Calculated properties

According to r2SCAN, MgCd3S4 (P-43m) has an EPC constant λ at a p-type doping level of 0.1 holes/atom (r2SCAN) of 0.23, an Allen–Dynes log-average phonon frequency (0.1 holes/atom, r2SCAN) of 9.3 meV, a superconducting T_c from an anisotropic r2SCAN calculation at a hole concentration of 0.1 per atom of 0.0 K and a superconducting T_c at 0.1 holes/atom (r2SCAN) of 0.0 K.

At the r²SCAN with the gap of HSE06, with independent particles level, monoclinic Ti₃Sr₂O₈ (C2/m) shows a thin-film extinction coefficient (k) at λ = 193 nm of 0.96 and a n (film, λ = 193 nm) of 2.09.

According to Boltzmann equation in r²SCAN, orthorhombic perovskite GaHoO₃ has a r2SCAN coherence fraction κ_C/(κ_P + κ_C) at 300 K of 7.24 %, a lattice thermal conductivity anisotropy ratio κ_max/κ_min at 300 K (BTE, r2SCAN) of 1.08, a lowest principal lattice thermal conductivity at 300 K from the phonon Boltzmann equation with r2SCAN force constants of 6.68 W/(m K), an average frequency-normalised phonon broadening at 300 K at the r2SCAN level of 2.2 % and a κ_l,avg (300 K, phonon BTE, r2SCAN) of 6.98 W/(m K).

According to r²SCAN+rVV10, rhombohedral ZnBa₃O₄ (R3̄c) has a net magnetization of 0.0 μB/atom.